| Formula | Symmetry | System | Theory | Computed VBM–CBM gap [eV] | observed |
|---|---|---|---|---|---|
| Au₄V | #12 | - | HISS | 0.0 | - |
| GaInSb₂ | #115 | +3.6% shear strain between [110] and [001] | PBE0 | 0.8 | unstrained Ga0.5In0.5Sb (alloy, F-43m): band gap = 0.34 eV |
| NiCo₄Sc₅ | #123 | +1.6% uniaxial strain along [100] | rMS-RPBEl | 0.0 | - |
| Ga₂ScN₃ | #44 | - | DSH | 4.0 | - |
| Ga₃Sr₃Ge₂SbO₁₄ | #150 | - | DD-RSH-CAM | 7.1 | - |
| NiPt₂Co | #123 | - | PBEsol | 0.0 | - |
| BaSrPdGa | R3m | - | HSEsol | 0.0 | - |
| Zr4PdAu | P4/mmm | - | PBEsol+DMFT | 0.0 | - |